- tetragonal TiPd₆Ag (P4/mmm): r2SCAN unscreened plasma energy of the conduction electrons 4.69 eV, lowest of the three principal unscreened plasma energies 3.98 eV, ħω of the lowest plasmon 8.33 eV, plasmonic quality factor −ε1/ε2 at 633 nm 0.19, solar-weighted absorptance of an optically thick sample 35 %, visible light transmission (VLT) through a 10 nm film 13 %
- orthorhombic V₂Al₅Ge₅ (Cmcm): r2SCAN color coordinate L* 80, a* coordinate in CIELAB color space -1, colour coordinate b* 0.00, metric chroma C*ab 1
- rhombohedral CuRhS₂ (R3̄m): r2SCAN r2SCAN band gap before spin-orbit correction 0.89 eV
- tetragonal Ag₄AuZn₅ (P4/mmm): r2SCAN Ag 4d contribution to N(EF) in states per eV per Ag atom 0.033, Au 5d contribution to N(EF) in states per eV per Au atom 0.052, Zn 3d contribution to N(EF) in states per eV per Zn atom 0.004
- Ba2AgGa4Sn3 (P-4m2): r2SCAN 5p orbital population per Ba atom (occupied states) 6.0, barycentre of the filled part of the Ba 5p band referenced to the Fermi energy -14.20 eV, 4d orbital population per Ag atom (occupied states) 9.8, barycentre of the filled part of the Ag 4d band referenced to the Fermi energy -4.87 eV, 4s orbital population per Ga atom (occupied states) 1.3, barycentre of the filled part of the Ga 4s band referenced to the Fermi energy -6.28 eV
- trigonal CaUNbO₆ (P3̄1c): r2SCAN+U magnetization 0.090 T
- Sr2ZnN2 (I4/mmm): r2SCAN effective mass of electrons 0.41 mₑ
- rhombohedral La₆CoRh₂Ir (R3): r2SCAN electronic density of states N(EF) with SO coupling 0.49 per eV per atom, cohesive energy Ec including the spin-orbit interaction 4.95 eV atom⁻¹